Simulation summary

- Ta7V6 (R-3m), (10-11) surface, 4.3 Å film: r2SCAN+rVV10 E$_{vac}$ − E$_{F}$ 4.18 eV
- hafnium platinum silicide (HfPtSi) (Pnma), Fe$_\text{Pt}$, substituted fraction x = 1/8: r2SCAN calculated electronic gap between occupied and empty levels 0.000 eV